First-principles data

crystal; space group; system; functional; remark; result
Pca2₁ Hf0.5Zr0.5O2 with Y on 9.38% and V on 9.38% of the cation sites; -; stress-free, one quasi-random Hf13Zr13Y3V3O64 cell, single domain, axis 1 the long one and 3 along the polarization as counted from fluorite; DFT (r2SCAN); "not checked against measurements; the polar phase is strongly distorted; functionals disagree widely"; film piezoelectric modulus d33,f under substrate clamping, along c -8.03 pm/V
short-circuited IrO2(100)/Pca2_1-Hf0.5Zr0.5O2(001)/IrO2(100) heterostructure with each electrode terminated by its O plane; -; 8 cation planes thick, ordered alloy, rutile IrO2 strained to fit the film, abrupt single-domain model, polarization counted from cubic fluorite, with 1/2 O added and 1/2 H added for each outermost cation at its top interface, at the bottom electrode; TASK on r2SCAN+rVV10 geometries; "the same calculation in r2SCAN+rVV10 missed its lab check; sensitive to spin; includes any change in the interface's bonding"; ferroelectric modulation of the electron barrier height (polarisation away from minus towards the electrode) 2.12 eV
beta-Ga2O3; C2/m; substitutional bromine on the oxygen site (BrO), charge +2, spin 1/2, on the O site with 3 Ga at a mean 1.91 Å, about C1 symmetry, nucleus: Ga with 5 O at 1.90 to 2.07 Å and 1 Br at 2.49 Å, 3.83 Å from the atom with the most spin; hybrid DFT (HSE06); "this charge is never the stable one; the isotropic part lacks core polarization"; "⁶⁹Ga isotropic hyperfine coupling -9.22 MHz; ⁶⁹Ga anisotropic hyperfine parameter b (A∥ = a + 2b) 0.27 MHz"
polar orthorhombic (Pca21) HfO2 with Y on 12.5% of the cation sites and compensating vacancies on 3.12% of the O sites; -; (001) film at +2% biaxial strain, one quasi-random Hf28Y4O62 cell, uniform polarization reversal with the polar and spacer layers swapping roles; r2SCAN+rVV10; "this method missed its lab check; real films switch at far lower fields"; "theoretical intrinsic coercivity from the steepest slope of the polarization-reversal path, forward 9.9 MV/cm; backward-switching intrinsic Ec, from the steepest gradient of the energy–polarization path 4.7 MV/cm"
diamond cubic Si; Fd-3m; zinc–carbon complex (Zn_Si–C_i), net spin 0 μB at charge 0 and 1 μB at charge -1, in a metastable form at charge 0; DD-r2SCAN; "the same atoms are lower as another defect; such values missed their lab check"; "PL band width W(0 K) for electron capture by the 0 state 0.10 eV; 0 K emission peak width (FWHM) for capture of a VBM hole by the -1 charge state 0.10 eV"
Si4O5N2 on Si(001); -; "O atom (bonded to 3 Si at 1.73 to 1.84 Å; 4.6 Å from the defect's centre; 0.7 Å into the amorphous Si4O5N2 from the interface) at an O vacancy (charge +1; spin moment 1 μB; 4.7 Å into the amorphous Si4O5N2 from the interface) in a stack"; HSE06 ΔSCF; "atoms' shifts narrowly missed their lab check; one small model of the interface; the mean of any spin-split line; atoms move off their sites; a bond of the stack has broken"; ΔEB(O 1s) relative to the same atom in the defect-free system 2.25 eV
tetragonal (P42/nmc) ZrO2 with Ba on 6.25% of the cation sites and Nb on 12.5% of the cation sites; -; stress-free, one quasi-random Zr26Nb4Ba2O64 cell; HSE06 on r2SCAN+rVV10 geometries; "not checked against measurements; the tetragonal cell is distorted, and is tetragonal only on average"; "highest occupied level relative to that of the polar Pca2_1 phase, aligned at the anions -0.30 eV; CBM position referenced to the CBM of the polar Pca21 phase, using anion alignment 0.14 eV"
GaAs(001)-β2(2×4), clean; -; neutral Sn atom on Ga's site, 2.55 nm² cell; r2SCAN+rVV10; "this method missed its lab check; the reference has a trapped carrier, so it depends on that one's depth"; "segregation energy from the sixth atomic layer to the second atomic layer (a fourfold site), negative if favourable -0.47 eV; energy of segregation from the sixth to the second atomic layer at a threefold site, negative when favourable -0.83 eV; fourth-layer segregation energy, referenced to the sixth layer, negative if favourable -0.36 eV"